| Crystal | Method | Remark | Thermochemical threshold energy at 0 K [eV] |
|---|---|---|---|
| gas-phase dissociative ionization e⁻ + Al(tBu) → Al⁺ + tBu + 2 e⁻ | r²SCAN-D4//ωB97X-D3(BJ) | not checked against measurements | 8.30 |
| gas-phase dissociative electron attachment e⁻ + Zr(MeCp)Me(OMe) → Zr(MeCp)Me⁻ + OCH3 | B2GP-PLYP-D3(BJ)//ωB97X-D3(BJ) | not checked against measurements; a ground state's spin is unsure | 4.85 |